Computed values

Task: estimate the RPBE on rescaled r2SCAN geometries result for S trapped at a vacancy in aluminium (Al) (Fm3̄m, cubic) (equilibrium vacancies, 1 bar H₂S + 1 bar H₂, compound formation excluded) (remark: not checked against measurements).
Answer: log₁₀ ceq (dissolved S atoms per host atom, T = 100 °C) -14.3, log₁₀ ceq (dissolved S atoms per host atom, T = 400 °C) -8.3 and log₁₀ ceq (dissolved S atoms per host atom, T = 800 °C) -5.3